| Compound | Case | Method | Remark | Mean segregation energy per solute atom from the most favorable site in bulk Mo, negative if bound [eV] |
|---|---|---|---|---|
| O in the asymmetric 52.2° Σ75 (3 $\bar{4}$ 0)/(2 $\bar{1}$1 10) boundary of a bcc Mo bicrystal | lowest-energy decoration found, 1.34 solute atoms per nm² | DFT-PBEsol | not checked against measurements | -2.68 |